{"formula": "Li8Cu3HgGe4", "sg": "P-43m", "case": "(111) surface, another cut", "xc": "r2SCAN+rVV10", "surface formation energy [J/m2]": 0.96}